Computed values

With rev-vdW-DF2, we obtain for Si2H6 adsorbed on TiN(111), with a full layer of O in the places of the next N (coverage 1.08 per nm², intact) (remark: not checked against measurements; an idealized termination; at best metastable, as a reacted form is lower in r2SCAN+rVV10) a binding energy to the surface (negative if bound) of -0.28 eV.
With r²SCAN+rVV10, we obtain for adsorbed C2H2 on unpassivated Si(100) with a p(2×2) buckled-dimer reconstruction (coverage 0.85 × 10¹⁴ cm⁻², molecular state) (remark: this method missed its lab check) a binding energy to the surface (negative if bound) of -3.04 eV.
Calculations on AlH2(EtCp) adsorbed on Al/Ir-terminated IrAl(110) with r²SCAN+rVV10//rev-vdW-DF2 (remark: the same calculation in rev-vdW-DF2 missed its lab check; a bond is so stretched that an adsorbate may be little more than its pieces; a pose with a barely broken bond is lower; some starts fell apart, so it may be short-lived) yield a ΔE_ads (negative for stable adsorption) of -3.84 eV and a formation energy with Al(s), CH4(g) and H2(g) as reference states of 4.88 eV.
With ωB97M-V//r²SCAN+rVV10, we obtain for NO adsorbate on NH2/NH-terminated β-Si3N4(0001) (6.0 NH2 nm⁻², 6.0 NH nm⁻²) (coverage 0.67 × 10¹⁴ cm⁻², molecular state) (remark: not checked against measurements) a binding energy to the surface (negative if bound) of -0.10 eV.
Calculations on Al(acac)(CH3)2 adsorbed on Mo(111) (acac: acetylacetonate) with RPBE//rev-vdW-DF2 (remark: the same calculation in rev-vdW-DF2 missed its lab check) yield a ΔE_ads (negative for stable adsorption) of -0.93 eV and a ΔE_form (ref. Al(s), CH4(g), H2O(g), H2(g)) of 4.86 eV.
With r²SCAN+rVV10//rev-vdW-DF2, we obtain for SiH3F adsorbed on Si-terminated CoSi2(111) (remark: the same calculation in rev-vdW-DF2 missed its lab check) a ΔE_ads (negative for stable adsorption) of -0.26 eV and a formation energy relative to HF(g), SiH4(g) and H2(g) of -1.41 eV.
With RPA@PBEsol//r²SCAN+rVV10, we obtain for pyridine adsorbed on bare cubic TaN(100), distorted (coverage 0.65 × 10¹⁴ cm⁻², molecular state) (remark: not checked against measurements; the program warned about an electronic state; the thin slab distorts; the surface is metastable, as it has a lower form) a binding energy to the surface (negative if bound) of -2.23 eV.
With rev-vdW-DF2, we obtain for adsorbed NO on clean NiAl(110) (coverage 1.08 × 10¹⁴ cm⁻², molecular state) (remark: the same calculation in r2SCAN+rVV10 missed its lab check) a binding energy to the surface (negative if bound) of -2.03 eV.